{"formula": "MgPd6Au2", "sg": "C2/m", "xc": "DFT-r2SCAN", "size of the Au NMR quadrupolar coupling CQ [MHz]": 80.3, "highest NQR transition frequency for Au [MHz]": 40.1}
{"formula": "marcasite-type ruthenium ditelluride", "sg": "Pnnm", "case": "Te vacancy (V_Te)", "xc": "DFT-HSE06", "(−2/−1) thermodynamic transition level above the valence band edge [eV]": 0.63, "(−2/−1) thermodynamic transition level below the conduction band edge [eV]": 0.45}
{"formula": "Sr₃Ag₂Sc₂O₅S₂", "sg": "I4/mmm", "xc": "r²SCAN + SOC", "σa/τ (undoped, 900 K) [×10¹⁸ per Ω m s]": 7.9e-05, "σc/τ (undoped, 900 K) [×10¹⁸ per Ω m s]": 1.4e-05}
{"formula": "Sc₃MnCo₂", "sg": "P4/mmm", "xc": "DFT-r2SCAN", "mean atoms-in-molecules (AIM) charge on Sc [e]": 1.40, "mean atoms-in-molecules (AIM) charge on Mn [e]": -1.03, "mean atoms-in-molecules (AIM) charge on Co [e]": -1.59}
{"formula": "CoPt2Te6", "sg": "C2/m", "xc": "r²SCAN+rVV10", "main component Vzz of the EFG tensor at Pt [×10²¹ V/m²]": 7.93, "asymmetry parameter of the electric field gradient at Pt": 0.42}
{"formula": "LuBi₃O₆", "sg": "R-3", "case": "Bi-on-Lu antisite (Bi_Lu), 3a position (0, 0, 0), optimal growth conditions for forming this defect", "xc": "r²SCAN with HSE06 band edges", "remark": "further charges may be stable", "E_form at the VBM (q = +1) [eV]": -0.65, "E_form at the VBM (q = 0) [eV]": 0.47}
{"formula": "AuPaCl₆", "sg": "P-1", "xc": "r²SCAN+rVV10", "main component Vzz of the EFG tensor at Au [×10²¹ V/m²]": -34.3, "asymmetry parameter of the electric field gradient at Au": 0.38, "size of the Au NMR quadrupolar coupling CQ [MHz]": 453, "highest NQR transition frequency for Au [MHz]": 232}
{"formula": "Ge(SeO₃)₂", "sg": "P2₁/c", "case": "Sb on the Ge site (Sb_Ge), at the defect's most favorable μ limit", "xc": "r²SCAN with HSE06 band edges", "formation energy for EF in the middle of the band gap [eV]": 0.29}
{"formula": "Fr₂AuAs", "sg": "Cmcm", "xc": "r²SCAN+rVV10", "main component Vzz of the EFG tensor at Au [×10²¹ V/m²]": -54.1, "asymmetry parameter of the electric field gradient at Au": 0.11, "size of the Au NMR quadrupolar coupling CQ [MHz]": 716, "highest NQR transition frequency for Au [MHz]": 359}
{"formula": "Y₂Rh₃Ir₂B₄", "sg": "Fmmm", "xc": "DFT-r2SCAN", "main component Vzz of the EFG tensor at Ir [×10²¹ V/m²]": -12.7, "asymmetry parameter of the electric field gradient at Ir": 0.95, "size of the Ir NMR quadrupolar coupling CQ [MHz]": 250, "highest NQR transition frequency for Ir [MHz]": 143}
{"formula": "V₄GeSiN₂", "sg": "P-6m2", "xc": "DFT-r2SCAN", "Curie-Weiss temperature θCW [K]": -451}
{"formula": "Y₂AuIn₈", "sg": "P4/mmm", "xc": "DFT-r2SCAN", "main component Vzz of the EFG tensor at Au [×10²¹ V/m²]": 4.48, "asymmetry parameter of the electric field gradient at Au": 0.00, "size of the Au NMR quadrupolar coupling CQ [MHz]": 59.3, "highest NQR transition frequency for Au [MHz]": 29.6}
{"formula": "Ti₁₂AuGa₃", "sg": "Pmmm", "xc": "DFT-r2SCAN", "main component Vzz of the EFG tensor at Au [×10²¹ V/m²]": -1.61, "asymmetry parameter of the electric field gradient at Au": 0.29, "size of the Au NMR quadrupolar coupling CQ [MHz]": 21.3, "highest NQR transition frequency for Au [MHz]": 10.8}
{"formula": "Mn3Pd4Sn", "sg": "I4/mmm", "xc": "r²SCAN + SOC", "Sn orbital moment for magnetization along the c axis [μB]": 0.002, "orbital magnetic moment of tin with spins along the a axis [μB]": 0.002}
{"formula": "ScFe₂NiC", "sg": "P4/mmm", "xc": "r²SCAN + SOC", "MAE/V [MJ/m³]": -0.17, "magnetocrystalline energy [meV per magnetic atom]": -0.031}
{"formula": "RbAgI4", "sg": "C2/m", "xc": "r²SCAN+rVV10 shifted to the HSE06 gap", "RI at 589 nm": 3.22}